Computed values

Formula, Case, Functional, Remark, Result
"a Si dangling bond (backed by one Ge, one O and one Si) near the interface of HfO2/SiO2 on Si0.5Ge0.5(001) strained to Si", "0.4 Å into the Si0.5Ge0.5 from interface 4, the lower (001) face of Si0.5Ge0.5 against SiO2, total charge 0, reaction: Si-H + HF → Si-F + H2", r2SCAN+rVV10, one path at one site in one model; not checked against measurements, "E_IS − [E(neutral passivated site) + E(HF, gas)] -0.73 eV; saddle-point energy measured from the neutral passivated site and a gas-phase HF molecule at infinite separation 0.88 eV; E_final − [E(isolated neutral passivated site) + E(HF, gas)] -1.71 eV; reaction energy at infinite separation of reactants and products -1.41 eV"
"three-coordinated Si defect (2 × Si, 1 × O neighbors) near the interface of Si(001) with HfO2", "0.4 Å into the Si from interface 1, the upper (001) face of Si against HfO2, total charge 0, reaction: Si-H + HF → Si-F + H2", HISS, one path at one site in one model; not checked against measurements, "E_IS − [E(neutral passivated site) + E(HF, gas)] 0.24 eV; saddle-point energy measured from the neutral passivated site and a gas-phase HF molecule at infinite separation 1.02 eV; E_final − [E(isolated neutral passivated site) + E(HF, gas)] -0.84 eV; reaction energy at infinite separation of reactants and products -1.12 eV"
gallium dangling bond back-bonded to three nitrogen atoms near the interface of SiO2 on polar GaN faces, "0.7 Å into the GaN from interface 1, the Ga face, (0001), of GaN against SiO2, total charge 0, reaction: among the atoms of Ga-H + HF, a step that breaks Ga-O and F-H and forms Ga-F and H-H", hybrid DFT (HSE06), one path at one site in one model; the H2 is bound to the site; an end point may not be fully relaxed; not checked against measurements, "E_IS − [E(neutral passivated site) + E(HF, gas)] -0.02 eV"